Computed values

InGaZnO$_4$ (amorphous, quench rate = 3 K/ps), O atom (bonded to 2 In and 2 Zn at 1.98 to 2.16 Å), sample 8, generated by quenching, no defect introduced by LAK on r2SCAN geometries (remark: such values missed their lab check; a learned potential made the glass) → C_Q(¹⁷O) -2.37 MHz
reaction Ta((CH3)3CNH2)N* → TaN* + (CH3)3CNH2* on N-terminated ε-TaN(10-11) by harmonic transition-state theory on r2SCAN+rVV10//rev-vdW-DF2 (remark: the same calculation in rev-vdW-DF2 missed its lab check on barriers) → log₁₀ of the forward rate constant k$_f$ (s⁻¹) at 200 °C -5.6, log₁₀ of the forward rate constant k$_f$ (s⁻¹) at 300 °C -2.3, log₁₀ of the forward rate constant k$_f$ (s⁻¹) at 400 °C 0.0, log10 of the backward rate constant in site⁻¹ s⁻¹ at 300 °C and unit coverages -3.1
GeHF$_2$-SiH$_3$ cluster model of SiGe at the second transition state of Ge–Si cleavage by F⁻(aq), 3 further explicit waters, etchant at 1 mol/L, associative path; at this point: Ge-O forms by B3LYP-D4/C-PCM → distance between the central Ge and the leaving Si 2.402 angstrom, magnitude of the unstable-mode frequency 48 cm^-1, internuclear distance of the nascent Ge–O bond 2.529 angstrom, angle of the bond being formed to the leaving-group bond 79 °
amorphous phase of In-Ga-Zn-O with 5:1:3 cation stoichiometry, O atom (neighbours Zn at 1.94 Å (which has 4 O), In at 2.19 Å (6 O), In at 2.22 Å (6 O), In at 2.22 Å (6 O)), melt-quench model no. 3, without defects, 1 eV smearing, energy calibration from the experimental ZnO peak position by r2SCAN with a full core hole (remark: not checked against measurements; a learned potential made the glass) → O K-edge absorption cross section at the 1st of 2 peaks 0.79 Mb, σ$_{peak}$ (O K-edge, 2nd of 2 peaks) 0.89 Mb